amorphous Al2O3 with an amorphous HfO2 overlayer, Al atom (bonded to 4 O at 1.81 to 2.04 Å; 1.5 Å from the defect's centre; 1.0 Å into the amorphous Al2O3 from the interface) at an O vacancy (charge 0; 1.0 Å into the amorphous Al2O3 from the interface) in a stack
functional: r2SCAN ΔSCF on HSE06 geometries
remark: atoms' shifts narrowly missed their lab check; one small model of the interface; the frozen core made Al's shifts 12% off in test molecules
Al 2p chemical shift relative to the same atom in the absence of the defect: -0.84 eV

corundum (aluminum oxide), interstitial Ru, charge -2, atom: Al with 4 O at 1.78 to 2.32 Å and 1 Ru at 2.18 Å, 2.2 Å from the defect
functional: r2SCAN ΔSCF
remark: such values missed their lab check, which had only other elements
binding-energy shift of the Al 2p photoemission peak from its position in the defect-free material: -2.50 eV
initial-state contribution to the Al 2p core-level shift relative to the perfect crystal: -1.97 eV
core-hole screening component of the aluminum 2p XPS chemical shift vs. the defect-free crystal: -0.53 eV

ordered Hf0.5Zr0.5O2 [Pc], C substituting for O paired with Al substituting for Hf, polar orthorhombic phase, Hf and Zr in alternate (001) planes, charge +3, on the O site with 2 Hf at 2.04 to 2.13 Å and 1 Zr at 2.17 Å, atom: Al with 4 O at 1.80 to 1.93 Å, 1 C at 1.96 Å, 1 Hf at 2.89 Å and 1 Zr at 2.91 Å, part of the defect
functional: PBEsol ΔSCF on r2SCAN geometries
remark: such values missed their lab check, which had only other elements
Al 2p core-level binding energy shift relative to substitutional Al on the Hf site in charge state -1: -0.40 eV

Al0.25Ga0.75N(0001) with an overlayer of Al2O3, Al atom (bonded to 1 O at 1.81 Å and 3 N at 1.89 to 1.91 Å; 0.8 Å into the Al0.25Ga0.75N from the interface at the Ga face (0001) of Al0.25Ga0.75N) in a stack
functional: HSE06 ΔSCF
remark: atoms' shifts narrowly missed their lab check; one small model of the interface; the glass has partly ordered; the frozen core made Al's shifts 12% off in test molecules
ΔE_B(Al 2p) referenced to the average line position inside the Al0.25Ga0.75N: 0.32 eV